Calculated properties

r2SCAN+rVV10 on rescaled r2SCAN geometries gives the bound He–vacancy pair, with the vacancy on the Si site, in cubic Ni3Si in Pm-3m, no. 221 (remark: not checked against measurements) a log10 of the vacancies per host atom needed to trap half of the He (100 °C) of -48.5, a log10 of the vacancies per host atom needed to trap half of the He (400 °C) of -26.9 and a log10 of the vacancies per host atom needed to trap half of the He (800 °C) of -17.0.

PBEsol ΔSCF on HSE06 geometries gives an O atom (bonded to 4 Hf at 2.11 to 2.19 Å; 3.1 Å from the defect's centre; 2.7 Å into the monoclinic HfO2 from the interface) at an O vacancy (charge -2; 3.5 Å into the monoclinic HfO2 from the interface) in a stack of (001)-oriented monoclinic HfO2 on amorphous SiO2 (remark: atoms' shifts narrowly missed their lab check; one small model of the interface) a core-level O 1s binding-energy shift (relative to the mean line inside the monoclinic HfO2 without the defect) of -0.05 eV, an initial-state part of the O 1s shift (relative to the mean line inside the monoclinic HfO2 without the defect) of -0.05 eV and a final-state (screening) part of the O 1s shift (relative to the mean line inside the monoclinic HfO2 without the defect) of 0.00 eV.

harmonic transition-state theory on optB88-vdW//rev-vdW-DF2 gives the SiH3Cl* → SiH2Cl* + H* step on Si-terminated CoSi2(111) at a CO precoverage of 3.6 nm⁻² (A = 1.12 nm²) (remark: the same calculation in rev-vdW-DF2 missed its lab check on clean surfaces' barriers; DFT didn't follow the whole path) a log10 of the forward rate constant in s⁻¹ (200 °C) of 2.6, a log10 of the forward rate constant in s⁻¹ (300 °C) of 4.2, a log10 of the forward rate constant in s⁻¹ (400 °C) of 5.4, a log10 of the backward rate constant in s⁻¹ (300 °C, per site at unit coverages) of 2.7 and a log10 of the reaction probability per collision from the gas (300 °C, if the layer doesn't block it) of -6.9.

DFT (LDA) predicts that a bilayer of GaSe-type Ga2SSe (Se-Ga-Ga-S from the bottom) on HfS2 in AbC AccA stacking (sites labeled bottom to top, uppercase for anions and lowercase for cations, strained to the same lattice parameter) (remark: not checked against measurements) has a calculated band gap of 0.6 eV.

harmonic transition-state theory on r2SCAN+rVV10//rev-vdW-DF2 predicts that the reaction Ru(cymene)(chd)* → Ru(cyclo[C(C(CH3)2)CHCHC(CH3)CHCH])(chd)* + H* on Ru(0001) precovered with 5.7 CO per nm² (1.59 nm² cell, chd: 1,3-cyclohexadiene, cymene: p-cymene) (remark: the same calculation in rev-vdW-DF2 missed its lab check on clean surfaces' barriers; any barrier to entering the layer is left out; may be too fast, as any rise to the separated fragments isn't counted) has a log10 of the reaction probability per collision from the gas (300 °C, if the layer doesn't block it) of 0.0.

DFT-r2SCAN gives rhombohedral GeTe in R3m, no. 160 (polar rhombohedral structure, in compression along [10-10], other stresses relaxed) a transverse strain (perpendicular to the load and to [-12-10], at 0.8% compressive strain) of 0.2 %, a transverse strain (perpendicular to the load and to [-12-10], at 2% compressive strain) of 0.8 %, a transverse strain (perpendicular to the load and to [-12-10], at 4% compressive strain) of 2.1 %, a transverse strain (perpendicular to the load and to [-12-10], at 6% compressive strain) of 3.7 % and a transverse strain (perpendicular to the load and to [-12-10], at 8% compressive strain) of 6.3 %.

transition-state theory on r2SCAN+rVV10 predicts that the etch step (*C)2(*CH)CH + H2O(g) → (*C)2CH(OH) + *CH2 (H2O breaking the C-C dimer bond) on diamond(100)-(2×1), with one H on each dimer atom (in-plane cell area of 1.01 nm²) (remark: this method missed its lab check on barriers; the saddle may be that of another motion) has a log10 of the rate of crossing the barrier in s⁻¹ (from the gas at 1 Torr, per free site, 25 °C) of -51.3, a log10 of the rate of crossing the barrier in s⁻¹ (from the gas at 1 Torr, per free site, 250 °C) of -27.5, a log10 of the rate of crossing the barrier in s⁻¹ (from the gas at 1 Torr, per free site, 600 °C) of -14.6 and a log10 of the rate constant of crossing the barrier in s⁻¹ (from the adsorbed state, 25 °C) of -45.4.

harmonic transition-state theory on rev-vdW-DF2 predicts that the reaction Si2H6* → 2 SiH3* on Si-terminated C54-TiSi2(111) precovered with 1.7 C6H6 per nm² (1.82 nm² cell) (remark: this method missed its lab check on clean surfaces' barriers; the saddle is mainly another motion than the bond's breaking; further bonds break past the saddle) has a log10 of the backward rate constant in s⁻¹ (300 °C, per site at unit coverages) of 9.3 and a log10 of the reaction probability per collision from the gas (300 °C, if the layer doesn't block it) of 0.0.